Computed values

The etch step (*Ge)(*GeH)(*Si)Si(OH) + HF(g) + HF(g) → (*Ge)(*GeH)(*Si)SiF + HF(g) + H2O(g) (HF replacing OH, with a second HF as the proton's relay) on Si₀.₅Ge₀.₅(100) surface whose Si–Ge dimers bear OH on the Si end and H on the Ge end, on alternate sides of the row (initial bond lengths at one Si site: Si–O 1.66 Å, Si–Si 2.37 Å, Si–Ge 2.39 and 2.46 Å, cell area 1.22 nm²) was studied in HSE06-D3(BJ)//r2SCAN+rVV10 (remark: not checked against measurements; one random arrangement of the alloy), where its total binding energy of the two co-adsorbed molecules before reaction (negative if bound) equals -1.05 eV, its reaction energy from the separated reactants to the separated products equals -0.36 eV, its reaction energy before product desorption, relative to the separated reactants equals -1.13 eV and its energy to desorb both gaseous products equals 0.77 eV.
The etch step (*Si)2(*SiH)Si(NH2) + HF(g) + H2O(g) → (*Si)(*SiH)SiF(NH2) + *SiH + H2O(g) (HF breaking the Si-Si back bond, with H2O as the proton's relay) on Si(100)-(2×1), with one NH2 and one H on each dimer, and every NH2 on the same side of the row (1.18 nm² cell) was studied in r2SCAN+rVV10 (remark: not checked against measurements), where its total binding energy of the two coadsorbed reactants relative to the free molecules and surface (negative if bound) equals -1.44 eV.
The etch step (*N)2(*NH)SiH + HF(g) + H2O(g) → (*N)2SiHF···*NH2 + H2O(g) (HF adding across the Si-N back bond (to *NH), with H2O as the proton's relay) on β-Si3N4(0001) with 6.0 NH2 and 6.0 NH per nm² (1.50 nm² cell) was studied in HSE06-D3(BJ)//r2SCAN+rVV10 (remark: not checked against measurements), where its total binding energy of the two coadsorbed reactants relative to the free molecules and surface (negative if bound) equals -1.31 eV.
The etch step (*O)SiF3 + HF(g) + MeOH(g) → *OH + CH3OH(g) + SiF4(g) (HF breaking the last Si-O back bond, with MeOH as the proton's relay; once the site has reacted with 2 HF) on amorphous SiO₂ with a surface OH density of 4.1 nm⁻² (Si center with bond distances of 1.56, 1.57 and 1.57 Å to F and 1.60 Å to O before reaction, 1.60 Å bond cleaved, 1.45 nm² simulation cell) was studied in HSE06-D3(BJ)//r2SCAN+rVV10 with a CCSD(T) cluster correction (remark: not checked against measurements; one patch of a glass that a learned potential made; one site of one small amorphous model; the surface is metastable, as it has a lower form), where its total binding energy of the two coadsorbed reactants relative to the free molecules and surface (negative if bound) equals -1.17 eV, its reaction energy from separated reactants to separated products equals 0.13 eV and its energy of the adsorbed products relative to the separated reactants equals -0.86 eV.
The etch step *ZnF2 + *O + HF(g) + HF(g) → *ZnF2-F + *O-H + HF(g), where F is shared with Zn and Zn (HF splitting its H-F bond over ZnF2 and O, with a second HF as the proton's relay) on fluorinated wurtzite ZnO(0001), with 5.6 bridging F per nm² (1.08 nm² cell) was studied in r2SCAN+rVV10 (remark: not checked against measurements; the polar slab has an unscreened field), where its total binding energy of the two coadsorbed reactants relative to the free molecules and surface (negative if bound) equals -1.98 eV and its ΔE_r for the most favorable site identified (isolated reactants → isolated products) equals -1.02 eV.
The etch step (*Ge)(*GeH)2GeF + HF(g) + HF(g) → (*GeH)2GeF2 + *GeH + HF(g) (HF breaking the Ge-Ge back bond, with a second HF as the proton's relay) on H/Ge(110) at a coverage of one H on every top-layer Ge atom (A_cell = 1.36 nm²) was studied in RPBE//r2SCAN+rVV10 (remark: not checked against measurements), where its total binding energy of the two coadsorbed reactants relative to the free molecules and surface (negative if bound) equals -0.49 eV, its reaction energy from separated reactants to separated products equals 0.17 eV, its energy of the adsorbed products relative to the separated reactants equals -0.01 eV and its E_des of the gaseous product equals 0.18 eV.
Within r2SCAN+rVV10, the etch step *YF3 + *O + HF(g) + H2O(g) → *YF3-F + *O-H + H2O(g) (HF splitting its H-F bond over YF3 and O, with H2O as the proton's relay) on fluorinated bixbyite Y2O3(111), with 9.3 F per nm² (1.94 nm² cell) (remark: not checked against measurements; the surface has many forms, and lower ones may exist) is found to have a total binding energy of the two coadsorbed reactants relative to the free molecules and surface (negative if bound) of -1.60 eV, a reaction energy from separated reactants to separated products of -0.29 eV and an energy of the adsorbed products relative to the separated reactants of -1.17 eV.
Within RPBE//r2SCAN+rVV10, the etch step (*C)Si(OH)3 + H2O(g) + H2O(g) → *CH + H2O(g) + Si(OH)4(g) (H2O breaking the last Si-C back bond, with a second H2O as the proton's relay; once the site has reacted with 2 H2O) on 4H-SiC(0001) surface with each topmost Si atom terminated by one H atom (A_cell = 0.98 nm²) (remark: not checked against measurements; on the hexagonally stacked one of this polytype's two terraces) is found to have a total binding energy of the two coadsorbed reactants relative to the free molecules and surface (negative if bound) of -0.48 eV.
Within r2SCAN+rVV10, the etch step *Ga + *NH2 + HF(g) + H2O(g) → *Ga-F + H2O(g) + NH3(g) (HF turning NH2 into NH3, with H2O as the proton's relay) on GaN(0001), with NH2 on three in four of the top Ga atoms and NH3 on the rest (1.05 nm² cell) (remark: not checked against measurements; the polar slab has an unscreened field) is found to have a total binding energy of the two co-adsorbed molecules before reaction (negative if bound) of -1.06 eV, a reaction energy from the separated reactants to the separated products of -1.29 eV and a reaction energy before product desorption, relative to the separated reactants of -0.34 eV.
Within r2SCAN+rVV10, the etch step *Ga + *AsH + HF(g) + HF(g) → *Ga-F + *AsH-H + HF(g) (HF splitting its H-F bond over Ga and AsH, with a second HF as the proton's relay) on GaAs(100)-(2×2), ending in As dimers with one H each (1.28 nm² cell) (remark: not checked against measurements) is found to have a total binding energy of the two co-adsorbed molecules before reaction (negative if bound) of -0.88 eV, a reaction energy from the separated reactants to the separated products of -0.25 eV, a reaction energy before product desorption, relative to the separated reactants of -0.74 eV and an energy to desorb the gaseous product of 0.50 eV.
The etch step *Hf + *OH + HF(g) + HF(g) → *Hf-F + HF(g) + H2O(g) (HF turning OH into H2O, with a second HF as the proton's relay) on amorphous HfO2 with 6.7 OH per nm² (1.19 nm² cell) was studied in HSE06-D3(BJ)//r2SCAN+rVV10 (remark: not checked against measurements; one patch of a glass that a learned potential made), where its total binding energy of the two co-adsorbed molecules before reaction (negative if bound) equals -1.42 eV, its reaction energy from the separated reactants to the separated products equals 0.49 eV, its E_rxn at the best site found, isolated reactants to isolated products equals -0.72 eV and its reaction energy before product desorption, relative to the separated reactants equals -1.38 eV.